At the r2SCAN+rVV10 level, HexSH adsorbed on amorphous SiO2 with 4.1 F per nm² (molecular adsorption, coverage 0.69 nm⁻²) (remark: not checked against measurements; one small patch, and a learned potential made the glass; the surface is metastable, as it has a lower form) shows an energy of adsorption, negative when adsorption is favorable of -0.64 eV.